According to MS-B86bl, Ta3Nb3B8 [P-1] has an electronic DOS in a window of about ±0.4 eV centered on the Fermi energy of 0.284 states/eV per atom.

At the DFT-PBEsol level, tetragonal HfTaSi [P4/nmm, tetragonal] (remark: without LO-TO splitting) shows a highest-frequency Γ mode without LO–TO splitting of 369 cm⁻¹.

At the hybrid DFT (HSE06) level, a neutral vacancy on the aluminum sublattice in tetragonal YMn2Al2C [P4/mmm, tetragonal] (24-atom cell, chemical potentials of the pure elements) (remark: doubtful: it includes the strain energy of another functional's geometry) shows a ΔEf of -0.82 eV.

According to DFT (r2SCAN), the (100) surface of tetragonal Ti5Au2Al [I4/mmm, tetragonal] (thickness t = 4.0 Å) has a mean NN distance of 2.713 angstrom, a geometric slab thickness excluding atomic radii of 1.899 angstrom and a minimum interatomic distance of 2.673 angstrom.

According to r²SCAN+rVV10, Pt substituting for Au in MnPd9Au2 [P4/mmm] (1 in 8) has an electronic DOS in a window of about ±0.4 eV centered on the Fermi energy of 0.994 states/eV per atom, a DOS spin polarization near EF of -14.43 %, a total spin moment ms of the cell of 26.2 μB and a largest single-site spin moment (m_max) of 4.264 μB.

According to DFT (r2SCAN), triclinic Ag2F5 [P-1, triclinic] has an electronic DOS in a window of about ±0.4 eV centered on the Fermi energy of 0.208 states/eV per atom.

At the hybrid DFT (HSE06) level, the (10-11) surface of rhombohedral Rh3Sn4 [R-3m, rhombohedral] (thickness t = 7.0 Å) shows an electron work function of 4.40 eV.

At the BLYP level, a neutral C interstitial in MgLaSn [P63/mmc] (36-atom cell, from the pure elements) (remark: doubtful: it includes the strain energy of another functional's geometry) shows a ΔEf of 1.23 eV.

According to optPBE-vdW, a neutral vacancy on the lead sublattice (next to 1 S and 3 Te) in monoclinic Pb3Cd5S6Te2 [Cm, monoclinic] (32-atom cell, chemical potentials of the pure elements) (remark: doubtful: it includes the strain energy of another functional's geometry) has a ΔEf of 1.24 eV.

According to DFT (r2SCAN), a neutral Cu vacancy (next to 2 Ag, 8 Cu and 2 Ir) in IrAgCu6 [P4/mmm] (32-atom cell, from the pure elements) has a ΔEf of 1.25 eV.

At the DFT (LDA) level, a neutral vacancy on the iridium sublattice in cubic Laves phase ScIr2 (cell size N_atoms = 24) shows an electronic DOS in a window of about ±0.4 eV centered on the Fermi energy of 0.817 states/eV per atom.

At the DFT (r2SCAN) level, tetragonal Pd12CuSn3 [P4/mmm, tetragonal] shows a unit-cell parameter a of 3.992 angstrom and a unit-cell parameter c of 15.63 angstrom.

At the DFT-PBEsol level, tetragonal Ta2Pd [P4/nmm, tetragonal] shows a C33 of 290.4 GPa, a C44 of 93.87 GPa, a polycrystalline Poisson's ratio ν (Hill average) of 0.346, a longitudinal acoustic velocity (polycrystalline average) of 4.513 km/s, a transverse acoustic velocity vT in polycrystalline form of 2.192 km/s and a θD^el of 287.4 K.

According to DFT-PBEsol, the (11-20) surface of AcCuF6 [R-3m] (7.1 Å film) has a largest single-site spin moment (m_max) of 1.055 μB.

According to DFT (r2SCAN), the (100) surface of monoclinic PdAu2Zn6 [C2/m, monoclinic] (thickness t = 12.5 Å) has a γ_surf of 1.24 J/m².

At the r²SCAN+D3(BJ) level, the (010) surface of orthorhombic Ag2Te3 [Immm, orthorhombic] (thickness t = 8.7 Å) shows an electron work function of 3.83 eV.